First-principles data

According to DFT (r2SCAN), O substituting for N at the Σ7 (21-30) twin boundary in WC-type TaN (substituting for N 2.3 Å from the boundary plane, one solute atom per 0.90 nm²) (remark: not checked against measurements) has an E_seg relative to a substitutional site in bulk TaN (negative if bound) of -0.82 eV.